Simulation summary

Within r2SCAN meta-GGA, an Al-on-Ge substitution (Al_Ge) in monoclinic GeMo₄Si₂V (No. 15) (1 in 4) is found to have a density of electronic states g(E) within roughly 0.4 eV on either side of the Fermi level of 0.571 states/eV per atom.
monoclinic C₂SiTa (No. 8) was studied in HSE12s, where its density of electronic states g(E) within roughly 0.4 eV on either side of the Fermi level equals 0.231 states/eV per atom.